We ran r2SCAN-L on Sn2TeSeO10 [C2] and found that its average electron effective mass is 0.45 m0.
When rhombohedral Tl2O6BrCl [R3m] is calculated with DFT (r2SCAN), the average electron effective mass is 0.92 m0.
When monoclinic RbTlCdSe2 [C2/m] is calculated with hybrid DFT (HSE06), the average electron effective mass is 0.57 m0.
When trigonal RbNaPb2As2 [P3m1] is calculated with r2SCAN+rVV10, the average electron effective mass is 0.29 m0.
We ran HSEsol+SOC on tetragonal BiSbO4 (bismuth antimonate) [I41/a] and found that its average electron effective mass is 0.66 m0.
We ran TASK on tetragonal FrK2NbO4 [I-42m] and found that its average electron effective mass is 2.33 m0.
We ran DFT (LDA) on Sc2Se3 [P21/m] (remark: doubtful) and found that its average electron effective mass is 0.77 m0.
We ran HISS on a 2D slab of rhombohedral Bi2PoSe2 [R3m] (1L nanosheet) and found that its average electron effective mass is 0.09 m0.
We ran MGGAC on monoclinic BaSrPd2Te2 [Pc] (remark: doubtful) and found that its average electron effective mass is 0.85 m0.
We ran DFT (r2SCAN) on CaMg5P4 [P-3m1] and found that its average electron effective mass is 0.46 m0.
When monoclinic Cd6Te5Se [Cm] is calculated with DFT (PBEsol), the average electron effective mass is 0.05 m0.
We ran MS-PBEl on Cs2In2As2O [C2/m] and found that its average electron effective mass is 0.19 m0.
When triclinic Ag4Al3GaTe8 [P1] is calculated with DFT (r2SCAN), the average electron effective mass is 0.15 m0.
When tetragonal Al2PBi [I-42d] is calculated with DFT (PBEsol), the average electron effective mass is 0.31 m0.
We ran SOGGA on CaMgAgGaSe4 [I-4] and found that its average electron effective mass is 0.16 m0.
When LaCuO3 [P21/c] is calculated with HISS (remark: doubtful), the average electron effective mass is 5.39 m0.
When monoclinic Ba4Hg2As3P [Cm] is calculated with DFT (r2SCAN), the average electron effective mass is 0.15 m0.
We ran HSE06+D3 on a 2D slab of monoclinic SnPtO4 [C2/m] (3 monolayers) and found that its average electron effective mass is 0.63 m0.
When Cd4Hg2MgZnTe8 [P1] is calculated with vdW-DF3-opt1, the average electron effective mass is 0.04 m0.
When orthorhombic Ca3Hf2TiIr3Ga3 [Imm2] is calculated with hybrid DFT (HSE06) (remark: doubtful), the average electron effective mass is 0.91 m0.
When Ga2Te5 [C2/m] is calculated with r2SCAN+D4, the average electron effective mass is 0.43 m0.
When Pb4SnSSe4 [R3m] is calculated with DFT (r2SCAN) (remark: doubtful), the average electron effective mass is 0.14 m0.
When monoclinic Te4AsP3S2 [Cm] is calculated with DFT (LDA) (remark: doubtful), the average electron effective mass is 0.09 m0.
When orthorhombic BaZn2Ge2O7 [Cmcm] is calculated with DFT (r2SCAN), the average electron effective mass is 0.38 m0.